Measurements on HgS (α, P3121) find a band gap of 2.03 eV (direct). With r²SCAN0, we obtain for HgS (P63mc, #186) a theoretical smallest direct gap of 1.165 eV.
Calculations on SbGaSe2Te (C2/m) (+1% biaxial strain in the (100) plane) with r²SCAN+D3(BJ) yield a DOS near EF (about ±0.2 eV) of 0.263 states/eV per atom and an average of the two in-plane principal stresses (tension taken as positive) of 0.866 GPa.
Calculations on ZnBaAsF (P4/nmm, #129) (-2.4% axial strain in the [100] direction) with GGA-PBEsol yield a theoretical VBM–CBM gap of 0.21 eV.
Calculations on MoSSe (P-6m2) (+1.5% biaxial strain in the (0001) plane) with GFN1-xTB (tight binding) (remark: doubtful: it relaxed to a cell whose proportions differ from the given one's by over 8%) yield a lowest q = 0 optical phonon frequency ν_opt (minus sign if imaginary) of 17.13 cm-1.
Calculations on ordered Al1.5Ga0.5S3 (R3, #146) with LDA yield a hole effective mass mh* harmonically averaged over directions of 0.644 m₀.
Calculations on Hf2ZrTiO8 (Pmm2) (at 4.5 GPa) with LDA yield an electron effective mass of 2.01 m₀.
With GGA-PBEsol, we obtain for NbCrN2 (R-3m, #166) (at 5 GPa) a volume change of -1.621 %.
With LDA, we obtain for lacunar spinel AlMo4S8 (F-43m, #216) ((001) in-plane biaxial strain of -1.5%) (remark: doubtful: the average over energy may be far from the value at the Fermi level itself, and can even change the other way) a DOS near EF (about ±0.4 eV) of 0.367 states/eV per atom.